DFT results

K3BaSe2Cl (P4/mmm), v_{Cl}[0] center, 28 atoms/cell by GGA-PBEsol (remark: doubtful: the moment doesn't fit the electron count, so bands are partly filled on this k-mesh) => total magnetization of the cell 0.750 Bohr magnetons, maximum local spin moment 0.009 Bohr magnetons
InGaPAs (P1), Ga_{i}[0] center, 24 atoms/cell by GGA-PBEsol => maximum host-atom displacement Δr_max 0.179 Å
NaCl-type NaH(001) slab, d_slab = 21.5 Å by rSCAN (remark: doubtful: it includes the strain energy of another functional's geometry) => surface energy γ 0.24 J/m2
Fe3CoNi3 (Imm2) by MEAM (force field) => mean atomic volume 11.4 Å^3/atom
SnPb2SiCGe3 (Amm2) by GGA-PBEsol => density of electronic states g(E) within roughly 0.4 eV on either side of the Fermi level 0.188 states/eV per atom, formation energy referenced to the Amm2 phases of SnSi3CGe3 and SnPb3CGe3 11.26 meV/atom
β-GaS (P63/mmc) by GLLB-SC => harmonic mean of the directional hole effective masses 0.471 m_e
Zn5S3Te2(100) slab (C2), d_slab = 4.5 Å by GGA-PBEsol => calculated minimum direct band gap 2.189 eV
hafnium niobium carbide (Hf2NbC3) (Immm) by GGA-PBEsol => calculated band gap 0.00 eV
indium sulfide (InS) (P63/mmc), sheet, thickness of 3 layers by GGA-PBEsol => E_vac − E_VBM 5.99 eV
Ga4TeSe3 (P3m1) by PBE+D3(BJ) => mean atomic volume 25.8 Å^3/atom
intermetallic TiWCu (P3m1), Ti_{W}[0] center, 27 atoms/cell by GGA-PBE => density of electronic states g(E) within roughly 0.4 eV on either side of the Fermi level 1.149 states/eV per atom
Pb2SnSe2Te (Imm2) by AM05 (remark: doubtful: it includes the strain energy of another functional's geometry) => E_form -0.48 eV per atom
Al5InAs2P4 (P1) by revPBE+D3(BJ) (remark: doubtful: it includes the strain energy of another functional's geometry) => E_form -0.41 eV per atom
In3AsSb2 (Imm2) by MACE-MPA-0 (machine-learned potential) => mean atomic volume 33.9 Å^3/atom
cadmium sulfide (CdS), (11-20) film, about 8 Å thick, with tellurium in place of the outermost sulfur by DFT-LDA => conduction band minimum below the vacuum level 4.23 eV
intermetallic AgCuSn (I4/mmm) by r²SCAN => a 4.184 Å, c lattice constant 12.63 Å, density ρ 8.716 g/cm^3, ⟨dNN⟩ 2.712 Å, shortest interatomic distance 2.692 Å
Na2CO3 (C2/m) by r2SCAN+rVV10 => calculated largest spacing between adjacent energy levels near the Fermi level 4.396 eV, calculated energy gap between occupied and unoccupied states 4.396 eV
In5As2Sb3 (R3m), (11-20) surface, 4.5 Å film by HSE => conduction band minimum below the vacuum level 3.47 eV
indium gallium phosphide (InGa4P5) (Cm), (010) surface plane, d_slab = 5.8 Å by r²SCAN => surface energy γ 0.90 J/m2
NiAl2 (Immm), (001) surface, 12.0 Å film by GGA-PBE => electron work function 4.11 eV
intermetallic TiCd(100) slab (P4/nmm), d_slab = 7.2 Å by r²SCAN => calculated band gap 0.00 eV
PbCdSeTe(11-20) slab (R3m), d_slab = 6.5 Å by GGA-PBE => conduction band minimum below the vacuum level 3.33 eV
Na2Mg2SbP (Cm) by r²SCAN => mean atomic volume 28.4 Å^3/atom
dhcp Co(0001) slab, d_slab = 4.0 Å by PET-OMat-S (machine-learned potential) => surface energy γ 2.07 J/m2; vs experiment: Co (phase not stated): mean surface energy 2.282 J/m² (high temperature, printed temperature unit doubtful)